DFT results

r²SCAN run on V3CoRh2 (Cmmm) finished: mean spins with what they induce (Co) = 0.97 μB